Computed values

a shorted capacitor of wurtzite Al0.67Sc0.33N (0001) between Mo(110) electrodes (8 cation planes thick, ordered alloy with zigzag chains of the rarer cation, bcc Mo strained to fit the film, single domain, with Mg in place of all the outermost cations at its top interface, polarized away from the top interface) was studied in PBEsol on r2SCAN+rVV10 geometries (remark: the same calculation in HSE06 missed its lab check), where its electron barrier height for polarization directed away from the interface equals 1.33 eV, its electron barrier Φe at the interface with positive bound polarization charge equals 1.05 eV, its hole SBH at the interface on the tail side of the polarization vector equals 1.38 eV and its depth of the valence-band maximum below the electrode Fermi level (P toward the interface) equals 1.65 eV.
Within HSE06 band edges on the r2SCAN+rVV10 line-up, a short-circuited TiN(111)/Hf0.5Zr0.5O2(001)/TiN(111) capacitor with a polar Pca2_1 film and Ti-terminated electrodes (8 cation planes thick, ordered alloy, rock-salt TiN strained to fit the film, single domain, polarization counted from cubic fluorite, with Ga in place of all the outermost cations and 1/2 O removed for each outermost cation at its top interface, polarized away from the top interface) (remark: this method missed its lab check; an interface reacted; the film became distorted at an interface) is found to have an electron barrier height for polarization directed away from the interface of 2.57 eV, an electron barrier Φe at the interface with positive bound polarization charge of 0.80 eV, a hole SBH at the interface on the tail side of the polarization vector of 3.23 eV and a depth of the valence-band maximum below the electrode Fermi level (P toward the interface) of 4.99 eV.